Calculated properties

When the reaction [C4H10O3P]* + MoCl5 → Cl* + [C4H10O3P]MoCl4* at a full inhibitor layer of butylphosphonic acid (bound by BuPO3H2 → PC4H10O3* + ½ H2; 5.4 per nm²), less one molecule per cell, on clean (110) facet of W (surface cell area 1.48 nm², p = 10 Pa) is calculated with transition-state theory on rev-vdW-DF2//r2SCAN+rVV10 (remark: not checked against measurements; from a constrained structure, not a true saddle; the adsorbed precursor is ionized, so this holds only at about one per cell; the product can fall back, so it assumes a further step that takes 1 s; the reference layer relaxed to a lower form; the top may be a constrained point on the way into the layer; with estimated vibrations), the log10 of the net rate per site in s⁻¹, ignoring competing reactions (250 °C) is 0.3, the log10 of the net rate per site in s⁻¹, ignoring competing reactions (400 °C) is -0.2 and the log10 of the net rate per site in s⁻¹, ignoring competing reactions (550 °C) is -1.3.
When the reaction O-[C5H13O2Si]* + HfI4 → O-HfI3* + [C5H13O2Si]I at a full inhibitor layer of trimethoxy(propyl)silane (bound by Si(nPr)(OMe)3 + H* → SiC5H13O2* + CH4O; 2.8 per nm²) on amorphous SiO<sub>2</sub> with 4.1 OH/nm² (surface cell area 1.45 nm², p = 10 Pa) is calculated with transition-state theory on optB88-vdW//r2SCAN+rVV10 (remark: not checked against measurements; a higher saddle may lie on the way; an unconfirmed saddle; one patch of a glass that a learned potential made; the separated products may be too high; the slab has a lower form; with estimated vibrations), the log10 of the net rate per site in s⁻¹, ignoring competing reactions (150 °C) is -30.3, the log10 of the net rate per site in s⁻¹, ignoring competing reactions (250 °C) is -24.7 and the log10 of the net rate per site in s⁻¹, ignoring competing reactions (350 °C) is -20.9.
We ran transition-state theory on optB88-vdW//r2SCAN+rVV10 on the reaction O-[C4H12NSi]* + MoCp2H2 → O-MoH(C5H5)2* + [C4H12NSi]H (MoCp2H2 = bis(cyclopentadienyl)dihydridomolybdenum) at a full inhibitor layer of bis(dimethylamino)dimethylsilane (bound by SiMe2(NMe2)2 + H* → SiC4H12N* + C2H7N; 1.8 per nm²), less one molecule per cell, on amorphous Al<sub>2</sub>O<sub>3</sub> with 7.2 OH/nm² (surface cell area 1.11 nm², p = 10 Pa) (remark: not checked against measurements; from a constrained structure, not a true saddle; one patch of a glass that a learned potential made; the slab has a lower form; with estimated vibrations) and found that its log10 of the net rate per site in s⁻¹, ignoring competing reactions (150 °C) is -23.6, its log10 of the net rate per site in s⁻¹, ignoring competing reactions (250 °C) is -18.3 and its log10 of the net rate per site in s⁻¹, ignoring competing reactions (350 °C) is -15.6.
When the reaction [CH3O3S]* + Hf(NMe2)4 → NMe2* + [CH3O3S]Hf(NMe2)3* (Hf(NMe2)4 = tetrakis(dimethylamido)hafnium) at a full inhibitor layer of methanesulfonic acid (bound by MeSO3H → CH3SO3* + ½ H2; 5.4 per nm²) on clean (111) facet of Cu (surface cell area 1.48 nm², p = 10 Pa) is calculated with transition-state theory on optB88-vdW//r2SCAN+rVV10 (remark: not checked against measurements; a lower path may exist; a surface atom is drawn up, over an unknown barrier; includes a rearrangement of the surface; no saddle was found; the product can fall back, so it assumes a further step that takes 1 s; the products lie above the transition state; the reference layer relaxed to a lower form; with estimated vibrations), the log10 of the net rate per site in s⁻¹, ignoring competing reactions (150 °C) is -4.8, the log10 of the net rate per site in s⁻¹, ignoring competing reactions (250 °C) is -7.5 and the log10 of the net rate per site in s⁻¹, ignoring competing reactions (350 °C) is -9.2.
When the reaction [C5H6O2]H* + Ta(NMe2)5 → [C5H6O2]Ta(NMe2)4* + HNMe2 (Ta(NMe2)5 = pentakis(dimethylamido)tantalum) at a full inhibitor layer of acetylacetone (enol) (bound by Hacac → C5H7O2* + ½ H2; 2.5 per nm²) on clean (0001) facet of Ru (surface cell area 1.57 nm², p = 10 Pa) is calculated with transition-state theory on r2SCAN+rVV10 (remark: not checked against measurements; from a constrained structure, not a true saddle; with estimated vibrations), the log10 of the net rate per site in s⁻¹, ignoring competing reactions (150 °C) is -5.7, the log10 of the net rate per site in s⁻¹, ignoring competing reactions (250 °C) is -5.9 and the log10 of the net rate per site in s⁻¹, ignoring competing reactions (350 °C) is -6.0.
When the reaction C6H11* + H2 → C6H12 + H* at a full inhibitor layer of 3-hexyne (bound by hexyne + H* → C6H11*; 3.0 per nm²) on hydroxylated monoclinic ZrO<sub>2</sub>(-111) with 4.5 bridging OH nm⁻² (surface cell area 1.33 nm², p = 10 Pa) is calculated with transition-state theory on HSE06-D3(BJ)//r2SCAN+rVV10 (remark: r2SCAN+rVV10 missed its lab check on layers' densities and losses; the adsorbed and transition states count from slightly different forms of the surface; the reference surface relaxed to a lower form; with estimated vibrations), the log10 of the net rate per site in s⁻¹, ignoring competing reactions (150 °C) is -30.3, the log10 of the net rate per site in s⁻¹, ignoring competing reactions (250 °C) is -24.2, the log10 of the net rate per site in s⁻¹, ignoring competing reactions (350 °C) is -20.0 and the log10 of the net rate per site in s⁻¹, ignoring competing reactions (450 °C) is -16.9.
When the reaction O-H* + Ru(EtCp)2 → O-Ru(EtCp)* + EtCpH (Ru(EtCp)2 = bis(ethylcyclopentadienyl)ruthenium) at a full inhibitor layer of trimethoxy(propyl)silane (bound by Si(nPr)(OMe)3 + H* → SiC5H13O2* + CH4O; 2.5 per nm²), less one molecule per cell, on amorphous HfO<sub>2</sub> with 6.7 OH/nm² (surface cell area 1.19 nm², p = 10 Pa) is calculated with transition-state theory on optB88-vdW//r2SCAN+rVV10 (remark: not checked against measurements; a surface atom is drawn up, over an unknown barrier; an unconfirmed saddle; one patch of a glass that a learned potential made; the separated products may be too high; with estimated vibrations), the log10 of the net rate per site in s⁻¹, ignoring competing reactions (150 °C) is -26.9, the log10 of the net rate per site in s⁻¹, ignoring competing reactions (250 °C) is -20.9 and the log10 of the net rate per site in s⁻¹, ignoring competing reactions (350 °C) is -17.1.
When the reaction N-H* + Ru(EtCp)2 → N-Ru(EtCp)* + EtCpH (Ru(EtCp)2 = bis(ethylcyclopentadienyl)ruthenium) at a full inhibitor layer of butyltrihydroxysilane (bound by Si(nBu)(OH)3 + NH2* → SiC4H11O3* + NH3; 3.4 per nm²), less one molecule per cell, on amorphous Si<sub>3</sub>N<sub>4</sub> with surface densities of 4.3 NH<sub>2</sub> and 4.3 NH per nm² (surface cell area 1.16 nm², p = 10 Pa) is calculated with transition-state theory on ωB97M-V//r2SCAN+rVV10 (remark: not checked against measurements; an unconfirmed saddle; its edge-sharing tetrahedra may be unusually reactive; one patch of a glass that a learned potential made; the reference layer relaxed to a lower form; the separated products may be too high; the slab has a lower form; with estimated vibrations), the log10 of the net rate per site in s⁻¹, ignoring competing reactions (150 °C) is -32.0, the log10 of the net rate per site in s⁻¹, ignoring competing reactions (250 °C) is -25.0 and the log10 of the net rate per site in s⁻¹, ignoring competing reactions (350 °C) is -21.2.
When the reaction SiMe2(NMe2)2 → SiMe2(NMe2)* + NMe2* (SiMe2(NMe2)2 = bis(dimethylamino)dimethylsilane) on bare TiN(100) (1.16 nm² cell, gas at 10 Pa) is calculated with transition-state theory on optB88-vdW//r2SCAN+rVV10 (remark: r2SCAN+rVV10 missed its lab check on sticking probabilities; the product can fall back, so it assumes a further step that takes 1 s), the log10 of the net rate per site in s⁻¹, ignoring competing reactions (150 °C) is -1.7, the log10 of the net rate per site in s⁻¹, ignoring competing reactions (250 °C) is -2.6, the log10 of the net rate per site in s⁻¹, ignoring competing reactions (350 °C) is -4.3 and the log10 of the net rate per site in s⁻¹, ignoring competing reactions (450 °C) is -5.8.